First-principles data

| compound | space group | case | theory | remark | result |
|---|---|---|---|---|---|
| Rh6FeNb | P4/mmm | Ni at the Fe position, site fraction 1/4 | GGA-PBEsol | - | ΔE_sub 0.54 eV |
| Co3Si | Cmcm | - | PET-OMat-S (machine-learned potential) | - | atomic volume 10.7 Å³/atom |
| (1 0 0) Al3Ga2Mg2 surface | C2/m | 4.7 Å slab | r²SCAN | - | density of states N(E) averaged over approximately E_F ± 0.2 eV 0.377 states/eV per atom |
| La3AuZn2 | P4/mmm | - | PET-OMAD-S (machine-learned potential) | doubtful: it relaxed to a cell whose proportions differ from the given one's by over 8% | elastic stiffness coefficient c44 21.76 GPa; Poisson's ratio (Hill) 0.385; isotropic aggregate V_P 2.975 km/s; shear sound speed (polycrystalline) 1.286 km/s; Debye temperature Θ_D from the average sound velocity 147.7 K |